Calculated properties

compound	symmetry	method	energy of formation [eV/atom]
tetragonal Si₂₃Ta₄₁	P422, No. 89	r²SCAN	-0.62